Q: What does PBEsol + a wind-force scattering model give for the vacancy-mediated jump of one Zn solute atom into an adjacent vacant Ta site in Ta (tantalum) (Im-3m) (d = 2.86 Å, Δ(x, y, z) = (0.5, 0.5, 0.5) in fractional coordinates) (remark: the same calculation in r2SCAN missed its lab check; its sign is often wrong in transition metals)?
A: The electron-wind coefficient K, the wind's effective charge times the resistivity (negative if pushed along the electron flow) (current along the jump) is 66 μΩ cm.

Q: What does r2SCAN meta-GGA give for polar o-HfO2 with 9.38% of the cations replaced by Zn and 4.69% of the O sites left vacant as compensation (fully relaxed (zero stress), one Hf29Zn3O61 SQS realization, single ferroelectric domain, Voigt axes 1 ∥ long lattice vector and 3 ∥ P counted from fluorite) (remark: not checked against measurements)?
A: The piezoelectric constant d33 is -1.5 pm/V, the piezoelectric constant d31 is -0.2 pm/V, the piezoelectric constant d32 is -1.8 pm/V, the piezoelectric constant d15 is 1.4 pm/V, the piezoelectric constant d24 is 11.3 pm/V and the piezoelectric constant d33,f of a clamped film (along c) is -2.21 pm/V.

Q: What does ωB97M-V//ωB97X-D3(BJ) give for gaseous Mo(N2) (name: (dinitrogen)molybdenum)?
A: The Mo 5s share of the orbital emptied by vertical ionization is 96 % and the root-mean-square radius of the orbital emptied by vertical ionization is 2.0 Å.

Task: estimate the HSE06 hybrid DFT result for substitutional Fe in diamond cubic silicon (Fd-3m) (charge 0, spin 2, about Cs symmetry, nucleus: Si with 3 Si at 2.34 to 2.35 Å and 1 Fe at 2.39 Å, 2.39 Å from the atom with the most spin).
Answer: net spin on the atom (in its Voronoi cell) 0.121 electrons, net s spin on the atom (in its PAW sphere) 0.005 electrons, net p spin on the atom (in its PAW sphere) 0.029 electrons and net d spin on the atom (in its PAW sphere) 0.003 electrons